First-principles data

KAgTcBr6 (P-31c) was studied in r2SCAN+rVV10, where its CBM effective mass equals 6.50 m_e.
FeWO4 (Cmmm) was studied in r2SCAN+U, where its CBM effective mass equals 2.10 m_e.
TlYSiS4 (P21/m) was studied in r2SCAN+rVV10, where its CBM effective mass equals 0.92 m_e.
Ba2NiTe4O10Cl2 (P-1) was studied in r2SCAN+U, where its CBM effective mass equals 3.00 m_e.